{"compound": "aluminium monosulfide (AlS)", "space_group": "Pnnm", "method": "r²SCAN", "lowest optical phonon at the zone centre (negative if imaginary) [cm⁻¹]": 80.60, "mean lattice thermal conductivity at 300 K [W/(m K)]": 15.36, "mean lattice thermal conductivity at 300 K with a single isotope of each element [W/(m K)]": 15.50}
{"compound": "Ca4GeAs", "space_group": "P4/mmm", "method": "GGA-PBEsol", "lowest optical phonon at the zone centre (negative if imaginary) [cm⁻¹]": 83.89, "resistivity from phonons at 300 K (in the basal plane) [μΩ cm]": 34.98, "resistivity from phonons at 300 K (along c) [μΩ cm]": 29.75, "electron-phonon coupling constant λ": 0.179, "electrons' mean free path at 300 K [nm]": 9.686}
{"compound": "KRbMg3GeP4", "space_group": "P2", "method": "PET-MAD-S 1.6+D3(BJ) (machine-learned potential)", "lowest optical phonon at the zone centre (negative if imaginary) [cm⁻¹]": 64.40}
{"compound": "K6OPo2", "space_group": "P-3m1", "method": "PET-MAD-S 1.6 (machine-learned potential)", "lowest optical phonon at the zone centre (negative if imaginary) [cm⁻¹]": 48.67}
{"compound": "Ca2CdSO6", "space_group": "R-3", "method": "PET-OMat-S (machine-learned potential)", "lowest optical phonon at the zone centre (negative if imaginary) [cm⁻¹]": 135.7}
{"compound": "RbMgBi", "space_group": "P4/nmm", "system": "-1.5% biaxial strain in the (110) plane", "method": "r²SCAN", "lowest optical phonon at the zone centre (negative if imaginary) [cm⁻¹]": 53.63}
{"compound": "Sc2SbTe", "space_group": "R3m", "method": "GGA-PBEsol", "lowest optical phonon at the zone centre (negative if imaginary) [cm⁻¹]": 108.0, "resistivity from phonons at 300 K (in the basal plane) [μΩ cm]": 37.02, "resistivity from phonons at 300 K (along c) [μΩ cm]": 100.6, "electron-phonon coupling constant λ": 0.304, "electrons' mean free path at 300 K [nm]": 4.591}
{"compound": "LaPdZn2Si", "space_group": "I4mm", "method": "MACE-MPA-0 (machine-learned potential)", "lowest optical phonon at the zone centre (negative if imaginary) [cm⁻¹]": 81.28}